First-principles data

hexagonal Ca6PdSb2 (P-62m)
functional: rMS-RPBEl
density of states within about 0.4 eV of the Fermi energy: 0.564 states/eV per atom

tetragonal Zr2WSi2 (P4/mbm), neutral missing Zr atom, 30-atom simulation cell
functional: HSE06
density of states within about 0.4 eV of the Fermi energy: 0.340 states/eV per atom

monoclinic PtPdV6Si2Ge2 (Pm)
functional: HISS
density of states within about 0.4 eV of the Fermi energy: 0.367 states/eV per atom

Au2Zn2Al (P2/c), neutral Zn vacancy (12-fold site), 30-atom cell
functional: HSE06
density of states within about 0.4 eV of the Fermi energy: 0.275 states/eV per atom

MnAu8Cu2 (C2/m)
functional: HSE06
density of states within about 0.4 eV of the Fermi energy: 0.229 states/eV per atom
spin polarization around the Fermi energy: -1.69 %
maximum site-projected spin moment: 4.496 Bohr magnetons

orthorhombic InGaAs2 (Amm2), Sn atom occupying an As lattice site (next to 1 As and 5 In), 1 in every 24 substituted
functional: optPBE-vdW
density of states within about 0.4 eV of the Fermi energy: 0.332 states/eV per atom

tetragonal La2Ir3AgGa4 (P-4m2), neutral missing Ga atom (site 2 of 3), 30-atom simulation cell
functional: SOGGA
density of states within about 0.4 eV of the Fermi energy: 0.649 states/eV per atom

hexagonal Mg14SiSb (P-6m2), neutral N in an interstitial position, 32-atom simulation cell
functional: vdW-DF-cx
density of states within about 0.4 eV of the Fermi energy: 0.356 states/eV per atom

monoclinic Zr2Co2Zn (C2/m)
functional: r²SCAN
density of states within about 0.4 eV of the Fermi energy: 0.848 states/eV per atom

hexagonal MgLaSn (P63/mmc)
functional: PBEsol
density of states within about 0.4 eV of the Fermi energy: 0.393 states/eV per atom

Zr2NiZn3 (P63/mmc)
functional: HSE06
density of states within about 0.4 eV of the Fermi energy: 0.570 states/eV per atom

trigonal NbGe2 (P3212), Pt atom occupying a Ge lattice site, 1 in every 18 substituted
functional: r²SCAN
density of states within about 0.4 eV of the Fermi energy: 0.355 states/eV per atom

hexagonal HfZr2 (P-62m), Ta atom occupying a Zr lattice site (next to 6 Hf and 6 Zr), with 25% tantalum
functional: HSE06
density of states within about 0.4 eV of the Fermi energy: 0.873 states/eV per atom

orthorhombic Ba4Cu3AuAs4 (Imm2)
functional: GAM
density of states within about 0.4 eV of the Fermi energy: 0.171 states/eV per atom

SrAuSbSe3 (P21/m), neutral Au vacancy, 24-atom cell
functional: HSE06
density of states within about 0.4 eV of the Fermi energy: 0.075 states/eV per atom

tetragonal Fe2B, O atom occupying a B lattice site, with 25% oxygen
functional: HSE06
density of states within about 0.4 eV of the Fermi energy: 0.287 states/eV per atom
spin polarization around the Fermi energy: -45.73 %
total magnetic moment per cell: 23.22 Bohr magnetons
maximum site-projected spin moment: 3.073 Bohr magnetons

Au2In6Sn (P-3m1)
functional: r2SCAN+D3(BJ)
remark: doubtful
density of states within about 0.4 eV of the Fermi energy: 0.301 states/eV per atom

tetragonal Ni2AgAl3 (P4/mmm)
functional: PBEsol+SOC
density of states within about 0.4 eV of the Fermi energy: 0.326 states/eV per atom

monoclinic Ru5Rh7 (P2/m), neutral missing Ru atom (next to 6 Rh and 6 Ru), 24-atom simulation cell
functional: PBEsol
density of states within about 0.4 eV of the Fermi energy: 1.150 states/eV per atom

orthorhombic V11Ru (Immm)
functional: SOGGA
density of states within about 0.4 eV of the Fermi energy: 1.343 states/eV per atom

PtPdTe3S, Cu atom occupying a Pt lattice site in a sheet, 1 in every 4 substituted
functional: rVV10
density of states within about 0.4 eV of the Fermi energy: 0.493 states/eV per atom

A15 Mo3Ir, Cd atom occupying a Mo lattice site, 1 in every 24 substituted
functional: rev-vdW-DF2
density of states within about 0.4 eV of the Fermi energy: 0.983 states/eV per atom

trigonal PtSeTe (P-3m1), Bi atom occupying a Te lattice site, with 12.5% bismuth
functional: LDA
density of states within about 0.4 eV of the Fermi energy: 0.338 states/eV per atom

tetragonal YZrAs (P4/nmm), Bi atom occupying an As lattice site, 1 in every 8 substituted
functional: WC
density of states within about 0.4 eV of the Fermi energy: 0.814 states/eV per atom